At the rev-vdW-DF2 level, a (0 1 0)-oriented WMo2 surface (Fmmm) (4.4 Å film) shows a density of states within about 0.2 eV of the Fermi energy of 1.058 states/eV per atom. According to DFT (PBE), a (0 1 0)-oriented HfZrTiN3 surface (Imm2) (4.4 Å film) has a density of states within about 0.2 eV of the Fermi energy of 0.487 states/eV per atom. At the PBEsol+D3(BJ) level, a (10-10) film of CaGa2 (about 8 Å thick, with Sn for the outermost Ga) (remark: doubtful) shows a density of states within about 0.2 eV of the Fermi energy of 0.512 states/eV per atom. According to DFT (PBEsol), IrCuAl2 (Cmme) has a density of states within about 0.2 eV of the Fermi energy of 0.083 states/eV per atom. At the DFT (r2SCAN) level, TaSiC2 (P3m1) shows a density of states within about 0.2 eV of the Fermi energy of 0.250 states/eV per atom. At the DFT (LDA) level, a (1 1 1)-oriented Cu3Au-type ZnPt3 surface (9.1 Å film) shows a density of states within about 0.2 eV of the Fermi energy of 1.025 states/eV per atom. According to DFT (r2SCAN), a (1 0 0)-oriented LaCo2Ge2 surface (I4/mmm) (6.0 Å film) has a density of states within about 0.2 eV of the Fermi energy of 0.870 states/eV per atom. According to PW91, Si3C (Pmn21) has a density of states within about 0.2 eV of the Fermi energy of 0.124 states/eV per atom. According to revPBE, a slab model of the (110) surface of NiAl (about 8 Å thick, with Pt for the outermost Al) has a density of states within about 0.2 eV of the Fermi energy of 0.772 states/eV per atom. At the LDA+SOC level, a sheet of ReSSe (R3m) (5 layers) shows a density of states within about 0.2 eV of the Fermi energy of 0.689 states/eV per atom. At the DFT (PBEsol) level, a (10-10)-oriented delta′-NbN surface (P63/mmc) (10.2 Å film) shows a density of states within about 0.2 eV of the Fermi energy of 0.503 states/eV per atom. At the r2SCAN+SOC level, NaTh3 (Pm-3m) shows a density of states within about 0.2 eV of the Fermi energy of 1.286 states/eV per atom. At the PBE+D3(BJ) level, SiC (P63/mmc) shows a density of states within about 0.2 eV of the Fermi energy of 0.123 states/eV per atom. According to DFT (PBEsol), In2AgSn (P4/mmm) has a density of states within about 0.2 eV of the Fermi energy of 0.442 states/eV per atom. At the DFT (r2SCAN) level, NbRu2Ti (Fm-3m) (remark: doubtful) shows a density of states within about 0.2 eV of the Fermi energy of 0.758 states/eV per atom. At the r2SCAN+D4 level, the (110) surface of Se (Pbam) (7.2 Å film) (remark: doubtful) shows a density of states within about 0.2 eV of the Fermi energy of 0.414 states/eV per atom.